DFT results

r2SCAN+rVV10 predicts that π-germanium monosulfide has a shear modulus of 19 GPa and a Young's modulus of 47 GPa.
r2SCANh predicts that Ca$_{16}$La$_7$BeSb$_8$O$_{48}$ (P1, triclinic) has a calculated band gap of 1.88 eV.